{"compound": "the reaction Al(CH3CH(CH2)CH3)(Me-amd)* → Al(CH3CH(CH2)CH3)* + Me-amd* on Al-terminated θ-CuAl2(001)", "system": "Me-amd: N,N'-dimethylacetamidinate", "method": "harmonic transition-state theory on RPBE//rev-vdW-DF2", "remark": "the saddle has no imaginary mode on a rigid slab; DFT didn't follow the whole path", "log10 of the rate constant of the forward reaction in s⁻¹ at 200 °C": 5.1, "log10 of the rate constant of the forward reaction in s⁻¹ at 300 °C": 6.5, "log10 of the rate constant of the forward reaction in s⁻¹ at 400 °C": 7.4, "log10 kb (s⁻¹ per site, unit coverages) at 300 °C": 1.0}
{"compound": "HCO(a) → CO(a) + H(a) on the Ir(111) facet", "method": "harmonic transition-state theory on RPBE//rev-vdW-DF2", "log10 of the rate constant of the forward reaction in s⁻¹ at 200 °C": 10.3, "log10 of the rate constant of the forward reaction in s⁻¹ at 300 °C": 10.9, "log10 of the rate constant of the forward reaction in s⁻¹ at 400 °C": 11.3, "log10 kb (s⁻¹ per site, unit coverages) at 300 °C": -1.8}